Calculated properties

Q: What does r2SCAN meta-GGA give for HfNiPd (space group I4mm)?
A: The average atomic basin volume of hafnium from Bader analysis is 12.9 Å³, the average atomic basin volume of nickel from Bader analysis is 14.6 Å³ and the average atomic basin volume of palladium from Bader analysis is 18.7 Å³.

Task: estimate the r2SCAN meta-GGA result for Hf3Ni4As4 (space group I-42m).
Answer: average atomic basin volume of hafnium from Bader analysis 13.5 Å³, average atomic basin volume of nickel from Bader analysis 14.4 Å³ and average atomic basin volume of arsenic from Bader analysis 22.6 Å³

Q: What does r2SCAN meta-GGA give for HfTiCAs (space group P-6m2)?
A: The average atomic basin volume of hafnium from Bader analysis is 12.3 Å³, the average atomic basin volume of titanium from Bader analysis is 9.3 Å³, the average atomic basin volume of carbon from Bader analysis is 14.6 Å³ and the average atomic basin volume of arsenic from Bader analysis is 22.2 Å³.

Task: estimate the r2SCAN meta-GGA result for FeCo14Ga (space group Cmmm).
Answer: average atomic basin volume of iron from Bader analysis 10.7 Å³, average atomic basin volume of cobalt from Bader analysis 11.2 Å³ and average atomic basin volume of gallium from Bader analysis 11.6 Å³

Task: estimate the r2SCAN meta-GGA result for Nb4Fe5Zn (space group P4/mmm).
Answer: average atomic basin volume of niobium from Bader analysis 14.5 Å³, average atomic basin volume of iron from Bader analysis 14.1 Å³ and average atomic basin volume of zinc from Bader analysis 13.1 Å³

Q: What does r2SCAN+U give for Tl2NpO2Cl4 (space group C2/m)?
A: The average atomic basin volume of thallium from Bader analysis is 31.2 Å³, the average atomic basin volume of neptunium from Bader analysis is 15.9 Å³, the average atomic basin volume of oxygen from Bader analysis is 17.5 Å³ and the average atomic basin volume of chlorine from Bader analysis is 29.6 Å³.

Q: What does r2SCAN meta-GGA give for Nb3Cu4Si4 (space group Immm)?
A: The average atomic basin volume of niobium from Bader analysis is 14.4 Å³, the average atomic basin volume of copper from Bader analysis is 12.3 Å³ and the average atomic basin volume of silicon from Bader analysis is 14.6 Å³.

Task: estimate the r2SCAN meta-GGA result for Y3Cu8Zn3 (space group Immm).
Answer: average atomic basin volume of yttrium from Bader analysis 15.3 Å³, average atomic basin volume of copper from Bader analysis 16.4 Å³ and average atomic basin volume of zinc from Bader analysis 15.6 Å³

Task: estimate the r2SCAN meta-GGA result for AuGeP (space group C2).
Answer: average atomic basin volume of gold from Bader analysis 23.7 Å³, average atomic basin volume of germanium from Bader analysis 17.8 Å³ and average atomic basin volume of phosphorus from Bader analysis 18.5 Å³

Q: What does r2SCAN+U give for RbLiUCl6 (space group P-31c)?
A: The average atomic basin volume of rubidium from Bader analysis is 29.3 Å³, the average atomic basin volume of lithium from Bader analysis is 3.8 Å³, the average atomic basin volume of uranium from Bader analysis is 19.1 Å³ and the average atomic basin volume of chlorine from Bader analysis is 35.1 Å³.

Task: estimate the r2SCAN meta-GGA result for Ca4RuAg (space group C2/c).
Answer: average atomic basin volume of calcium from Bader analysis 19.1 Å³, average atomic basin volume of ruthenium from Bader analysis 44.6 Å³ and average atomic basin volume of silver from Bader analysis 54.3 Å³

Task: estimate the r2SCAN+rVV10 result for C17H16O4S2 (space group C2/c).
Answer: average atomic basin volume of carbon from Bader analysis 11.1 Å³, average atomic basin volume of hydrogen from Bader analysis 6.3 Å³, average atomic basin volume of oxygen from Bader analysis 18.0 Å³ and average atomic basin volume of sulfur from Bader analysis 6.7 Å³

Task: estimate the r2SCAN meta-GGA result for BaZn2O3 (space group Immm).
Answer: average atomic basin volume of barium from Bader analysis 21.7 Å³, average atomic basin volume of zinc from Bader analysis 9.6 Å³ and average atomic basin volume of oxygen from Bader analysis 12.9 Å³

Task: estimate the r2SCAN+rVV10 result for SbSe2 (space group Cmcm).
Answer: average atomic basin volume of antimony from Bader analysis 22.0 Å³ and average atomic basin volume of selenium from Bader analysis 27.6 Å³

Task: estimate the r2SCAN+rVV10 result for MgMnGa4Se8 (space group P-4).
Answer: average atomic basin volume of magnesium from Bader analysis 6.8 Å³, average atomic basin volume of manganese from Bader analysis 15.3 Å³, average atomic basin volume of gallium from Bader analysis 14.5 Å³ and average atomic basin volume of selenium from Bader analysis 33.5 Å³

Task: estimate the r2SCAN meta-GGA result for La2Au3Al (space group Pmm2).
Answer: average atomic basin volume of lanthanum from Bader analysis 22.0 Å³, average atomic basin volume of gold from Bader analysis 28.8 Å³ and average atomic basin volume of aluminum from Bader analysis 14.6 Å³